Calculated properties

| formula | system | theory | remark | result |
|---|---|---|---|---|
| methanol molecule adsorbed on the clean (110) surface of IrO2 | coverage 0.83 per nm², intact | r²SCAN+rVV10 | the thin slab distorts | deformation energy of the surface 0.12 eV; deformation energy of the adsorbate 0.16 eV; interaction energy of the deformed adsorbate and surface -2.52 eV; nonlocal dispersion term of the adsorption energy -0.28 eV; zero-point energy change on adsorption 0.05 eV; highest harmonic wavenumber of the adsorbate 3149 cm-1 |
| RuCp2 adsorbed on bare GaP(110) | coverage 0.80 per nm², intact | r²SCAN+rVV10 | - | deformation energy of the surface 0.12 eV; deformation energy of the adsorbate 0.07 eV; interaction energy of the deformed adsorbate and surface -0.88 eV; nonlocal dispersion term of the adsorption energy -0.44 eV |
| acetylacetone (enol) adsorbed on β-Si3N4(10-10) with 4.5 NH2 and 4.5 NH per nm² | coverage 0.76 per nm², intact | r²SCAN+rVV10 | at best metastable, as a reacted form is lower in r2SCAN+rVV10 | deformation energy of the surface 0.05 eV; deformation energy of the adsorbate 0.01 eV; interaction energy of the deformed adsorbate and surface -0.90 eV; nonlocal dispersion term of the adsorption energy -0.46 eV |
| iPrOH adsorbed on Si(111), with one CH3 on each top Si atom | coverage 0.87 per nm², intact | r²SCAN+rVV10 | - | deformation energy of the surface 0.01 eV; deformation energy of the adsorbate 0.00 eV; interaction energy of the deformed adsorbate and surface -0.29 eV; nonlocal dispersion term of the adsorption energy -0.18 eV |
| AsH3/monolayer WSe2, freestanding | coverage 0.66 per nm², intact | r²SCAN+rVV10 | - | deformation energy of the surface 0.00 eV; deformation energy of the adsorbate 0.00 eV; interaction energy of the deformed adsorbate and surface -0.19 eV; nonlocal dispersion term of the adsorption energy -0.13 eV; zero-point energy change on adsorption 0.02 eV; highest harmonic wavenumber of the adsorbate 2196 cm-1 |
| HCOOH adsorbed on amorphous HfO2 with 6.7 F per nm² | coverage 0.84 per nm², intact | r²SCAN+rVV10 | one small patch, and a learned potential made the glass; the surface is metastable, as it has a lower form; at best metastable, as a reacted form is lower in r2SCAN+rVV10; a bond of the surface opens | deformation energy of the surface 0.96 eV; deformation energy of the adsorbate 0.28 eV; interaction energy of the deformed adsorbate and surface -2.82 eV; nonlocal dispersion term of the adsorption energy -0.20 eV; zero-point energy change on adsorption 0.06 eV; highest harmonic wavenumber of the adsorbate 3127 cm-1 |
| InMe3 adsorbed on bare monoclinic WO3(001) | coverage 0.92 per nm², intact | r²SCAN+rVV10 | partly dissociated, with a bond stretched by over 18%; at best metastable, as a reacted form is lower in r2SCAN+rVV10 | deformation energy of the surface 0.92 eV; deformation energy of the adsorbate 2.07 eV; interaction energy of the deformed adsorbate and surface -4.08 eV; nonlocal dispersion term of the adsorption energy -0.47 eV |
| Si2H6 adsorption on Si0.5Ge0.5(100), each dimer OH-terminated at Si and H-terminated at Ge, in an alternating (zigzag) arrangement along the row | coverage 0.82 per nm², intact | r²SCAN+rVV10 | one random arrangement of the alloy; at best metastable, as a reacted form is lower in r2SCAN+rVV10 | deformation energy of the surface 0.04 eV; deformation energy of the adsorbate 0.06 eV; interaction energy of the deformed adsorbate and surface -0.56 eV; nonlocal dispersion term of the adsorption energy -0.27 eV |
| CF2 adsorbate on the clean (110) surface of copper | coverage 0.93 per nm², intact | r²SCAN+rVV10 | - | deformation energy of the surface 0.07 eV; deformation energy of the adsorbate 0.06 eV; interaction energy of the deformed adsorbate and surface -2.16 eV; nonlocal dispersion term of the adsorption energy -0.18 eV; zero-point energy change on adsorption 0.05 eV; highest harmonic wavenumber of the adsorbate 1082 cm-1 |
| ClF3 adsorbed on fluorinated bixbyite In2O3(111), with 3.4 bridging F per nm² | coverage 0.56 per nm², intact | r²SCAN+rVV10 | partly dissociated, with a bond stretched by over 18%; at best metastable, as a reacted form is lower in r2SCAN+rVV10 | deformation energy of the surface 0.43 eV; deformation energy of the adsorbate 0.94 eV; interaction energy of the deformed adsorbate and surface -2.87 eV; nonlocal dispersion term of the adsorption energy -0.25 eV; zero-point energy change on adsorption 0.02 eV; highest harmonic wavenumber of the adsorbate 653 cm-1 |
| iPrOH adsorbed on hydroxylated β-Ga2O3(010), with 5.8 terminal OH and 5.8 bridging OH per nm² | coverage 0.73 per nm², intact | r²SCAN+rVV10 | - | deformation energy of the surface 0.37 eV; deformation energy of the adsorbate 0.05 eV; interaction energy of the deformed adsorbate and surface -1.61 eV; nonlocal dispersion term of the adsorption energy -0.36 eV |
| CO adsorbed on fluorinated wurtzite ZnO(0001), with 5.6 bridging F per nm² | coverage 0.92 per nm², intact | r²SCAN+rVV10 | the slab has an unscreened polarization field | deformation energy of the surface 0.21 eV; deformation energy of the adsorbate 0.00 eV; interaction energy of the deformed adsorbate and surface -0.73 eV; nonlocal dispersion term of the adsorption energy -0.12 eV; zero-point energy change on adsorption 0.06 eV; highest harmonic wavenumber of the adsorbate 2234 cm-1 |
| trisilylamine adsorbed on chlorinated rutile TiO2(110), with 2.6 terminal Cl and 2.6 bridging Cl per nm² | coverage 0.87 per nm², intact | r²SCAN+rVV10 | at best metastable, as a reacted form is lower in r2SCAN+rVV10 | deformation energy of the surface 0.14 eV; deformation energy of the adsorbate 0.11 eV; interaction energy of the deformed adsorbate and surface -1.19 eV; nonlocal dispersion term of the adsorption energy -0.54 eV |
| Ru(EtCp)2 adsorbed on bare NiSi(010), in the setting Pnma, whose b is the shortest axis | coverage 0.44 per nm², intact | r²SCAN+rVV10 | partly dissociated, with a bond stretched by over 18%; the thin slab distorts; the surface is metastable, as it has a lower form | deformation energy of the surface 0.28 eV; deformation energy of the adsorbate 5.68 eV; interaction energy of the deformed adsorbate and surface -8.63 eV; nonlocal dispersion term of the adsorption energy -1.03 eV |
| CH4 adsorbed on a bare GaSb(110) slab | coverage 0.63 per nm², intact | r²SCAN+rVV10 | - | deformation energy of the surface 0.00 eV; deformation energy of the adsorbate 0.00 eV; interaction energy of the deformed adsorbate and surface -0.18 eV; nonlocal dispersion term of the adsorption energy -0.11 eV; zero-point energy change on adsorption 0.02 eV; highest harmonic wavenumber of the adsorbate 3141 cm-1 |
| HOAc on an otherwise adsorbate-free Nb(110) facet | coverage 0.81 per nm², intact | r²SCAN+rVV10 | at best metastable, as a reacted form is lower in r2SCAN+rVV10 | deformation energy of the surface 0.23 eV; deformation energy of the adsorbate 3.55 eV; interaction energy of the deformed adsorbate and surface -6.32 eV; nonlocal dispersion term of the adsorption energy -0.39 eV |